Calculated properties

TaTi$_{2}$HfN$_{4}$ [No. 187] by linear response in r²SCAN → EPC constant λ 0.67
ZnCdP$_{4}$ [No. 76] by HSEsol → electronic contribution to the dielectric constant 8.44, lowest Γ-point optical vibrational wavenumber 48 cm-1, wavenumber of the highest vibrational mode at the Brillouin zone center with TO–LO splitting 495 cm-1
CuBiOSe [No. 129], temperature: 600, bands: hse06, carriers: holes, doping: 19 by AMSET without the carriers' screening of phonons (r²SCAN's bands fitted to HSE06's, with spin-orbit coupling) → Seebeck coefficient calculated with AMSET at 600 K and a hole concentration of 10¹⁹ cm⁻³ 502 μV/K, maximum p-type power factor at 600 K from AMSET 16.4 μW/(cm K²), AMSET best-axis power factor S²σ at optimal hole doping at 600 K 23.7 μW/(cm K²), thermoelectric power factor (PF) anisotropy ratio, best/worst axis, with hole doping optimized for the best axis (AMSET, T = 600 K) 9.6, p-type zT_max at 600 K for an assumed κ$_{lat}$ 0.64
defect chalcopyrite Al$_{2}$HgTe$_{4}$, (100) slab by r2SCAN meta-GGA → surface energy 0.36 J m-2
Cu2SiTe3 [Pnma], temperature: 300 by r2SCAN meta-GGA → max. principal κ$_{L}$ (300 K, BTE, r2SCAN) 1.95 W m⁻¹ K⁻¹, r2SCAN-BTE orientationally averaged lattice thermal conductivity at room temperature in the isotopically pure limit 1.79 W m⁻¹ K⁻¹, four-phonon contribution to the total scattering rate of heat-carrying phonons at room temperature (BTE, r2SCAN) 11.3 %, phonon mean free path at 50% cumulative lattice thermal conductivity at room temperature (BTE, r2SCAN) 35.3 nm, lattice thermal conductivity along the a axis at room temperature from the Boltzmann transport equation with r2SCAN 1.68 W m⁻¹ K⁻¹, κ$_{ph}$(300 K) parallel to b from the Peierls–Boltzmann equation at the r²SCAN level 1.65 W m⁻¹ K⁻¹
BiYO$_{3}$ [No. 161] by r2SCAN meta-GGA → density 7.22 g/cc, energy relative to competing phases 65 meV atom⁻¹, cohesive energy (E$_{coh}$) 5.52 eV/atom
calciborite (CaB$_{2}$O$_{4}$) [No. 56] by r2SCAN meta-GGA → highest Γ-point phonon frequency without LO–TO splitting 1454 cm-1, intensity of the strongest IR band in the 770–1250 cm⁻¹ region relative to the total IR intensity at all frequencies 17 %, band strength A of the most intense infrared absorption within 770–1250 cm⁻¹ 1020 km/mol per formula unit, ΣI_IR/V (770–1250 cm⁻¹) 39.56 km/mol per Å³, frequency of the most intense IR-active phonon from 770 to 1250 cm⁻¹ 777 cm-1
Ga$_{12}$HgCs$_{4}$Sb$_{6}$P$_{4}$ [No. 121] by r2SCAN meta-GGA → max. principal κ$_{L}$ (300 K, BTE, r2SCAN) 1.75 W m⁻¹ K⁻¹
VB$_{3}$ [No. 166], (11$\bar{2}$3) slab by r2SCAN meta-GGA → work function 4.98 eV
V$_{4}$CaO$_{11}$ [No. 12] by r2SCAN meta-GGA → shear modulus 38 GPa, Young's modulus E 95 GPa
Ti$_{6}$PdSr$_{18}$Ge$_{2}$O$_{36}$ [No. 69] by r2SCAN meta-GGA → density 5.26 g/cc, energy relative to competing phases 21 meV atom⁻¹, cohesive energy (E$_{coh}$) 5.82 eV/atom
Sn$_{2}$AsSe [No. 166], start: r²SCAN by G₀W₀@r²SCAN → G0W0 quasiparticle lifetime of electrons 2 eV above the Fermi level 14.4 fs, single-shot GW inelastic MFP of excited electrons at 2 eV 15.1 nm, hot-hole lifetime at 2 eV (G0W0) 8.4 fs, hole IMFP at 2 eV (G0W0) 7.0 nm, single-shot GW inelastic MFP of excited electrons at 5 eV 2.2 nm
InGa [P4/mmm] by GGA-PBEsol → density 7.05 g/cc, energy relative to competing phases 44 meV atom⁻¹, density of states at the Fermi energy 0.41 per eV per atom
beta'-Mo$_{3}$Sm$_{2}$O$_{12}$ by r²SCAN+U → mean atomic volume 17.4 A^3/atom
Ti$_{2}$GaLiO$_{6}$ [No. 12] by r2SCAN meta-GGA → calculated bandgap 3.14 eV
TiPt$_{2}$CuO$_{7}$ [No. 2] by r²SCAN+U → density 8.69 g/cc